{"formula": "elemental silicon", "sg": "Fd-3m, #227", "case": "(111) cleavage with Fe occupying interstitial sites on the fracture plane, iron sheet concentration 1.95/nm², equivalent to 1 in every 4 primitive planar cells, neutral supercell, split at an interlayer distance of 2.36 Å", "xc": "HSE06 on r2SCAN geometries", "remark": "not checked against measurements; may depend on the slab's thickness; less certain, as the guest may lift the face's reconstruction", "relative change in the relaxed work of separation (from the pure crystal's) [%]": -12.1, "relaxed work of separation (both faces together) [J/m²]": 2.69}